{"formula": "calcium lead zirconium oxide (CaPbZr₂O₆)", "sg": "Pmm2", "xc": "r²SCAN", "remark": "doubtful", "me* [m_0]": 0.86}
{"formula": "YNbO4", "sg": "P21", "xc": "optB86b-vdW", "me* [m_0]": 1.53}
{"formula": "Ga4TeSe3", "sg": "P3m1", "xc": "PBE+D3(BJ)", "me* [m_0]": 0.09}
{"formula": "ScGe2SbTe5", "sg": "P3m1", "xc": "r²SCAN+rVV10", "me* [m_0]": 0.40}
{"formula": "ordered Ga₀.₅Al₀.₅Sb", "sg": "F-43m", "xc": "LDA", "remark": "doubtful: the gap is so narrow that the bands may be inverted", "me* [m_0]": 0.03}
{"formula": "gallium aluminum oxide (GaAlO₃)", "sg": "Pmn2₁", "xc": "GGA-PBEsol", "me* [m_0]": 0.39}
{"formula": "GeSb₂O₆", "sg": "P-31m", "xc": "GGA-PBEsol", "me* [m_0]": 0.47}
{"formula": "SrCaTi2O6", "sg": "I-42m", "case": "+1.6% biaxial strain in the (001) plane, other dimensions held", "xc": "LDA", "remark": "doubtful", "me* [m_0]": 0.78}
{"formula": "tin gallium selenide (SnGa₄Se₇)", "sg": "Pc", "xc": "r²SCAN", "me* [m_0]": 0.28}
{"formula": "Mg₂Cd₄S₃Se₃", "sg": "P3m1", "case": "at p = 4 GPa", "xc": "WC", "me* [m_0]": 0.14}
{"formula": "Sc2GaAlO6", "sg": "Cm", "xc": "GGA-PBE", "me* [m_0]": 0.46}
{"formula": "antifluorite K₂Se", "xc": "r²SCAN", "me* [m_0]": 0.34}
{"formula": "lutetium vanadium sulfide (LuVS₄)", "sg": "I4₁/amd", "case": "-3% [110] uniaxial strain", "xc": "GGA-PBEsol", "me* [m_0]": 0.51}
{"formula": "B₃AlN₂P₂", "sg": "P3m1", "xc": "RPBE", "remark": "doubtful", "me* [m_0]": 0.43}
{"formula": "AlB₂P₂Sb", "sg": "P3m1", "xc": "GGA-PBE", "me* [m_0]": 0.35}
{"formula": "ZnAlPS", "sg": "R3m", "xc": "GGA-PBEsol", "me* [m_0]": 0.20}
{"formula": "copper bismuth fluoride (CuBiF₄)", "sg": "R-3m", "xc": "GGA-PBE", "me* [m_0]": 0.92}
{"formula": "ordered MoSe₀.₂₅Te₁.₇₅", "sg": "Pm", "case": "biaxial ε∥ = -1.5%, (001) plane", "xc": "GLLB-SC", "remark": "doubtful", "me* [m_0]": 0.47}
{"formula": "InGa3SeS3", "sg": "P3m1", "xc": "rSCAN", "me* [m_0]": 0.19}
{"formula": "lithium chromium oxide (Li₂CrO₄)", "sg": "Cmcm", "xc": "r²SCAN", "remark": "doubtful", "me* [m_0]": 2.28}
{"formula": "Ge₅Si₉", "sg": "C2", "case": "biaxial ε∥ = +0.8%, (001) plane", "xc": "GGA-PBE", "me* [m_0]": 0.28}
{"formula": "Al2AsSb", "sg": "R3m", "xc": "GGA-PBEsol", "me* [m_0]": 0.10}
{"formula": "ordered Ge₁.₅Si₁.₅N₄", "sg": "C2", "case": "with the lattice vectors of Zr₃Si₃N₈", "xc": "GLLB-SC", "me* [m_0]": 0.25}
{"formula": "Cu₂HgSiTe₄", "sg": "Ama2", "xc": "r²SCAN", "me* [m_0]": 0.07}
{"formula": "ordered Sr₀.₅Ba₀.₅ZrO₃", "sg": "P4/mmm", "xc": "r²SCAN", "me* [m_0]": 0.51}
{"formula": "ordered SnS₁.₂₅Se₀.₇₅", "sg": "Cm", "xc": "PBE+D3(BJ)", "remark": "doubtful", "me* [m_0]": 0.33}
{"formula": "TlPO₃", "sg": "P-42₁c", "case": "+1% strain along [001], no Poisson relaxation", "xc": "GGA-PBEsol", "me* [m_0]": 0.57}
{"formula": "ordered Zr₀.₅Hf₀.₅O₂", "sg": "I-4m2", "xc": "r²SCAN+rVV10", "me* [m_0]": 0.67}
{"formula": "indium aluminum oxide (InAlO₃)", "sg": "Cm", "case": "-2.25% [001] uniaxial strain", "xc": "GGA-PBE", "me* [m_0]": 0.26}
{"formula": "Sn3SiC4", "sg": "P-43m", "xc": "optB86b-vdW", "me* [m_0]": 8.89}
{"formula": "potassium scandium titanium oxide (KScTi₂O₆)", "sg": "Amm2", "xc": "r²SCAN", "remark": "doubtful", "me* [m_0]": 2.12}
{"formula": "SrSc2TiO6", "sg": "R32", "case": "on the lattice of BaSc2TiO6", "xc": "GGA-PBE", "me* [m_0]": 1.11}